First-principles data

Ti-Rh-Cu-Al compound Ti₃Rh₂Cu₂Al (space group Pmm2), +1.6% biaxial strain in the (001) plane; LDA; DOS near EF (about ±0.2 eV): 0.932 states/eV per atom
Y₂Ga₂Ge₂N (space group I4/mmm); r²SCAN; atomic volume: 19 Å3/atom
CsOsF₆ (caesium hexafluoroosmate(V)) (space group R3̄m), +1% uniaxial strain along [1-100]; OFR2; net magnetic moment μ: 0.4 μB/atom
kyanite (Al₂SiO₅) (space group P1̄), -1.5% uniaxial strain along [010]; HSE; longest Al–neighbour distance in the first coordination sphere: 1.998 angstrom; average strain perpendicular to the loading direction: 0.306 %
W₂Se (tungsten selenide) (space group C2/m); LDA (remark: doubtful: it includes the strain energy of another functional's geometry); enthalpy of formation: 0.1 eV per atom
C₁₄H₁₂N₂O₄ (space group P1̄); rVV10; computed band-gap energy: 2.8 eV
Sc-Pd-Zn compound Sc₂PdZn (space group Fm3̄m); GGA-PBEsol (remark: doubtful: differences from other cells or methods may come from unequal k-meshes, smearings or other settings); frequency of the lowest Γ-point optical mode (negative values denote imaginary frequencies): 78.01 cm^-1
alpha-PbO2-type magnesium dihydride; LDA; directionally averaged hole effective mass (harmonic mean): 1.065 mₑ